First-principles data

## bare TiN(100) slab, reaction MoCl5 → MoCl4* + Cl* at a full inhibitor layer of 1,2-ethanedithiol (bound by ethanedithiol → C2H5S2* + ½ H2; 3.4 per nm²), in-plane cell area 1.78 nm², pressure of the gas 10 Pa
transition-state theory on optB88-vdW//r2SCAN+rVV10 results
remark: not checked against measurements; from a constrained structure, not a true saddle; its electronic state is in doubt; other bonds change too; the adsorbed precursor is ionized, so this holds only at about one per cell; the inhibitors move aside, over an unknown barrier; the rate leaves out the wait in a deeper state, so may be far too fast; the reference layer relaxed to a lower form; the top may be a constrained point on the way into the layer; with estimated vibrations
Arrhenius activation energy for reaction from the adsorbed state (400 °C): 0.41 eV
log10[k(400 °C)/s⁻¹] for the adsorbed precursor state reacting: 8.1

## α-cristobalite SiO2(101) with 4.9 single silanols per nm², reaction O-H* + Ru(PhEt)(Et-chd) → O-Ru(PhEt)(Et-chd·H)* (Ru(PhEt)(Et-chd) = (1-ethyl-1,4-cyclohexadiene)(ethylbenzene)ruthenium), 1.63 nm² cell, gas at 10 Pa
transition-state theory on HSE06-D3(BJ)//r2SCAN+rVV10 results
remark: r2SCAN+rVV10 missed its lab check on sticking probabilities; a lower path may exist
Arrhenius activation energy for reaction from the adsorbed state (250 °C): 1.13 eV
log10[k(250 °C)/s⁻¹] for the adsorbed precursor state reacting: 1.6
log10 of the reverse rate constant in s⁻¹ at 250 °C: 8.6
log10(r_fwd / s⁻¹) per site at 250 °C, reverse reaction neglected: -3.9

## F-terminated amorphous HfO2 (6.7 F nm⁻²), reaction Ru(tmm)(CO)3 → Ru(tmm)(CO)2* + CO (Ru(tmm)(CO)3 = tricarbonyl(trimethylenemethane)ruthenium) at a full inhibitor layer of butanethiol (bound by BuSH + F* → C4H9S* + HF; 4.2 per nm²), less one molecule per cell,, in-plane cell area 1.19 nm², pressure of the gas 10 Pa
transition-state theory on r2SCAN+rVV10 results
remark: not checked against measurements; one patch of a glass that a learned potential made; the slab has a lower form; with estimated vibrations
Arrhenius activation energy for reaction from the adsorbed state (250 °C): 1.90 eV
log10 of the frequency factor for reaction of the adsorbed molecule in s⁻¹ at 250 °C: 12.7
log10[k(250 °C)/s⁻¹] for the adsorbed precursor state reacting: -5.6
log10 of the reverse rate constant in s⁻¹ at 250 °C: 10.9
log10 γ (γ = reaction probability per collision) at 250 °C: -16.8

## bare W(110), reaction Si(OH)(OtBu)3 → Si(OtBu)3* + OH* (Si(OH)(OtBu)3 = tris(tert-butoxy)(hydroxy)silane) at a full inhibitor layer of (dimethylamino)trimethylsilane (bound by SiMe3(NMe2) → SiC5H14N* + ½ H2; 2.0 per nm²), 1.48 nm² cell, gas at 10 Pa
transition-state theory on rev-vdW-DF2//r2SCAN+rVV10 results
remark: not checked against measurements; an unconfirmed saddle; its electronic state is in doubt; with estimated vibrations
Arrhenius activation energy for reaction from the adsorbed state (250 °C): 3.13 eV
log10[k(250 °C)/s⁻¹] for the adsorbed precursor state reacting: -18.7
log10 γ (γ = reaction probability per collision) at 250 °C: -32.0

## clean Ru(0001) surface, reaction CoCp2 → C10H9Co* + H* (by C-H scission; CoCp2 = bis(cyclopentadienyl)cobalt) at a full inhibitor layer of aniline (bound by aniline → C6H6N* + ½ H2; 1.9 per nm²), less one molecule per cell,, in-plane cell area 1.57 nm², pressure of the gas 10 Pa
transition-state theory on rev-vdW-DF2//r2SCAN+rVV10 results
remark: not checked against measurements; with estimated vibrations
Arrhenius activation energy for reaction from the adsorbed state (250 °C): 0.23 eV
log10[k(250 °C)/s⁻¹] for the adsorbed precursor state reacting: 10.9
log10 of the reverse rate constant in s⁻¹ at 250 °C: 5.3
log10 γ (γ = reaction probability per collision) at 250 °C: 0.0